First-principles data

We ran r2SCAN+rVV10 on the rubidium bismuth protactinium sulfide Rb2Bi2PaS6 in No. 12 and found that its field gradient Vzz (Rb) is -4.83 ×10²¹ V/m², its field gradient's asymmetry (Rb) is 0.24, its quadrupole coupling size (Rb) is 15.6 MHz, its highest NQR line (Rb) is 7.87 MHz, its field gradient Vzz (Bi) is -4.09 ×10²¹ V/m² and its field gradient's asymmetry (Bi) is 0.99.

We ran r2SCAN meta-GGA on NiRuRh intermetallic in No. 44 and found that its interband ε2 (3 eV) is 18 and its interband ε2 (5 eV) is 5.1.